Calculated properties

r2SCAN meta-GGA predicts that TmPt<sub>2</sub>Si<sub>2</sub> (thulium platinum silicide) (#139) has an electric field gradient V<sub>zz</sub> at Pt of -3.79 ×10²¹ V/m², an EFG asymmetry parameter η at the Pt site of 0.00 and an electric field gradient V<sub>zz</sub> at Si of -0.29 ×10²¹ V/m².

r2SCAN + SOC predicts that Fe<sub>2</sub>Y<sub>2</sub>Si<sub>2</sub>B (#12) has an anisotropy constant K of 0.12 MJ/m³ and a magneto-crystalline anisotropy energy E<sub>MCA</sub> of 0.042 meV per magnetic atom.

r2SCAN + SOC gives K<sub>2</sub>PtAs<sub>2</sub> (potassium platinum arsenide) (#63) (remark: The undoped crystal's own electrons and holes change the coefficient by 10 μV/K or more up to 10¹⁸ per cm³ at 300 K, up to 10²⁰ at 600 K and up to 10²⁰ at 900 K, and the second set's often at heavier doping and lower temperature too. Those values, of which some even have their sign reversed, hang on the gap, and on giving electrons and holes the same relaxation time. r2SCAN usually makes a gap too narrow) a 300 K thermoelectric power (TEP) without doping of 110 μV/K.

r2SCAN+U+rVV10 shifted to the HSE06 gap predicts that CeVBr<sub>6</sub> (cerium vanadium bromide) (#12) has a n(589 nm) of 1.66.

DD-RSH-CAM gives interstitial zirconium in perovskite ZrCaS<sub>3</sub> (remark: further charges may be stable) a trap level E<sub>t</sub> − E<sub>v</sub> (3+/4+) of 1.61 eV, a trap depth E<sub>c</sub> − E<sub>t</sub> (3+/4+) of 0.61 eV, a trap level E<sub>t</sub> − E<sub>v</sub> (2+/3+) of 1.81 eV, a trap depth E<sub>c</sub> − E<sub>t</sub> (2+/3+) of 0.41 eV, a trap level E<sub>t</sub> − E<sub>v</sub> (+/2+) of 2.02 eV and a trap depth E<sub>c</sub> − E<sub>t</sub> (+/2+) of 0.20 eV.

r2SCAN meta-GGA predicts that BaInIrO<sub>6</sub> (barium indium iridium oxide) (#149) has a T<sub>CW</sub> of 26 K.

revPBE+D3 predicts that LaAuSb<sub>2</sub> (lanthanum gold antimonide) (#129) has an isotropic shear modulus of 36.3 GPa, a polycrystalline elastic modulus E of 94.1 GPa, a ν<sub>iso</sub> of 0.296, an elastic stiffness c11 of 126 GPa, an elastic stiffness c12 of 57.7 GPa and an elastic stiffness c13 of 59.7 GPa.

r2SCAN meta-GGA predicts that amorphous Co48Fe31B15Zr6 (remark: a learned potential made the glass; the density missed its lab check) has a mean coordination by solid-angle shells of 12.185 and a mean bond length by solid-angle shells of 2.506 Å.

r2SCAN meta-GGA predicts that the 193Ir nuclear gamma resonance (NGR) spectrum of Zr<sub>2</sub>FeIr intermetallic (#123) has a Mössbauer quadrupole splitting of iridium of -1.57 mm/s, an electric field gradient V<sub>zz</sub> at Ir of -10.2 ×10²¹ V/m² and an EFG asymmetry parameter η at the Ir site of 0.00.

r2SCAN meta-GGA predicts that KCr<sub>3</sub>Se<sub>3</sub> (potassium chromium selenide) (#176) has a magnetic ordering temperature in the mean-field approximation of 933 K.

HSE06 + SOC gives Sc<sub>4</sub>OsCl<sub>4</sub> (scandium osmium chloride) (#15) an intrinsic conductivity per relaxation time σ/τ at 600 K along the second most conductive axis of 1.5e-05 ×10¹⁸ per Ω m s.

r2SCAN+rVV10 with HSE06 band edges gives interstitial fluorine in Sc<sub>2</sub>CF<sub>2</sub> (#164) (Δμ at the growth limit of lowest defect ΔH<sub>f</sub>) (remark: further charges may be stable) an E<sub>form</sub> at the VBM (q = +3) of 0.74 eV and an E<sub>form</sub> at the VBM (q = +2) of 1.43 eV.

r2SCAN meta-GGA gives LaRhGe<sub>2</sub> (lanthanum rhodium germanide) (#63) a lowest bulk plasmon energy of 13.17 eV and a spectral width of the hyperbolic regime of 0.00 eV.

r2SCAN+rVV10 predicts that CsLi<sub>2</sub>OsBr<sub>8</sub> (cesium lithium osmium bromide) (#2) has an electric field gradient V<sub>zz</sub> at Os of -12.6 ×10²¹ V/m², an EFG asymmetry parameter η at the Os site of 0.21, an Os NQCC (absolute value) of 263 MHz and a frequency of the uppermost Os NQR line of 132 MHz.

r2SCAN + SOC gives FeNi<sub>4</sub>Al<sub>5</sub> intermetallic (#123) an orbital moment per Fe atom (M ∥ c) of 0.054 μ_B and a m<sub>orb</sub>(Fe) for M ∥ a of 0.056 μ_B.

HSE06 hybrid DFT gives NdBi3O4Br4 (Amm2) (remark: 4f levels left out) a calculated fundamental gap including spin–orbit effects of 2.81 eV and a calculated direct band gap with SOC of 2.86 eV.

r2SCAN meta-GGA gives a neutral vacant calcium site in Ca<sub>2</sub>InN (calcium indium nitride) (#63) (Wyckoff position 4c at (0, 0.28, 0.25), Ca-rich limit) a formation energy of the unrelaxed defect of 5.77 eV.

r2SCAN+U predicts that HgCrF<sub>6</sub> (mercury chromium fluoride) (#2) has a number of electrons in occupied 5d states per Hg atom of 9.9, a mercury 5d band centre (filled states only, valence band top at zero) of -4.20 eV, a number of electrons in occupied 3d states per Cr atom of 3.6, a chromium 3d band centre (filled states only, valence band top at zero) of -3.36 eV, a number of electrons in occupied 2p states per F atom of 5.6 and a fluorine 2p band centre (filled states only, valence band top at zero) of -3.25 eV.

r2SCAN + SOC predicts that RuPd<sub>7</sub>Pt<sub>4</sub> intermetallic (#164) has an anisotropy constant K of 0.40 MJ/m³ and a magneto-crystalline anisotropy energy E<sub>MCA</sub> of 0.064 meV per magnetic atom.

r2SCAN with HSE06 band edges predicts that interstitial Bi in Bi4V2O11 (P-1) (in the growth that favours it most) (remark: further charges may be stable) has an E<sub>form</sub> at the VBM (q = +2) of -0.80 eV.

r2SCAN + SOC gives CoNiPd<sub>6</sub> intermetallic (#123) an anisotropy constant K of 0.44 MJ/m³, a magneto-crystalline anisotropy energy E<sub>MCA</sub> of 0.16 meV per magnetic atom, a μ₀H_a of 2.1 T, a dimensionless magnetic hardness (κ) of 1.40 and an upper limit of the energy product of 56 kJ/m³.

r2SCAN+rVV10 gives Li<sub>2</sub>BaIrCl<sub>8</sub> (lithium barium iridium chloride) (#2) an Ir-site μ<sub>spin</sub> magnitude (incl. SOC) of 0.21 μ_B.

GW (G0W0@r2SCAN) predicts that ThO<sub>2</sub> (thorium oxide) (#225) has a calculated direct band gap of 6.62 eV, a calculated fundamental gap including spin–orbit effects of 6.52 eV and a calculated direct band gap with SOC of 6.61 eV. In experiments on ThO2 (Fm-3m), the band gap is 5.5 eV (approximate) and the band gap is 5.75 eV.

r2SCAN + SOC predicts that Ba<sub>6</sub>ZnRu<sub>2</sub>O<sub>12</sub> (barium zinc ruthenium oxide) (#12) has an orbital moment μ<sub>L</sub> of Ru for spins parallel to [1 0 0.11] of -0.010 μ_B and an orbital magnetic moment of ruthenium with spins along the b axis of -0.008 μ_B.

r2SCAN+rVV10 with HSE06 band edges gives Bi2Te2Se on SnS (remark: unreliable, as it has next to no gap) a conduction band lineup (Bi<sub>2</sub>Te<sub>2</sub>Se measured from SnS) of -2.039 eV.

r2SCAN+rVV10 with HSE06 band edges gives a film of Bi<sub>2</sub>GeTe<sub>4</sub> (0001) on hexagonal Si<sub>3</sub>N<sub>4</sub> (10-10) (remark: this method missed its lab check) a conduction band lineup (Bi<sub>2</sub>GeTe<sub>4</sub> measured from Si<sub>3</sub>N<sub>4</sub>) of -4.33 eV.

r2SCAN meta-GGA predicts that Li<sub>2</sub>CeBiSe<sub>4</sub> (lithium cerium bismuth selenide) (#10) has a distance between the nearest lithium and selenium atoms of 2.86 Å, a distance between the nearest bismuth and selenium atoms of 2.94 Å and a distance between the nearest cerium and selenium atoms of 2.97 Å.

r2SCAN+rVV10 gives hcp Tm (#194) (remark: 4f moments left out) a spin moment at the Tm site of 0.33 μ_B. Experiment gives it an ordered moment of 7 μB (hexagonal, for Tm, neutron diffraction).

r2SCAN+U gives SrMo<sub>3</sub>B<sub>4</sub>O<sub>12</sub> (#1) an rms vibrational amplitude of strontium along a single axis at T = 0 K of 0.041 Å, an rms vibrational amplitude of molybdenum along a single axis at T = 0 K of 0.032 Å, an rms vibrational amplitude of boron along a single axis at T = 0 K of 0.052 Å and an rms vibrational amplitude of oxygen along a single axis at T = 0 K of 0.057 Å.

r2SCAN with HSE06 band edges gives the hydrogen interstitial in Ba<sub>2</sub>HfTiO<sub>6</sub> (barium hafnium titanium oxide) (#99) (Δμ at the growth limit of lowest defect ΔH<sub>f</sub>) (remark: further charges may be stable) a defect formation energy E^f for a mid-gap Fermi level of 0.46 eV.

HSE06 + SOC gives Bi<sub>2</sub>Se<sub>3</sub> (bismuth selenide) (#11) a 300 K thermoelectric power (TEP) without doping of -647 μV/K.

r2SCAN + SOC predicts that Pd<sub>12</sub>Pt<sub>3</sub>Ag intermetallic (#123) has an anisotropy constant K of -0.14 MJ/m³ and a magneto-crystalline anisotropy energy E<sub>MCA</sub> of -0.014 meV per magnetic atom.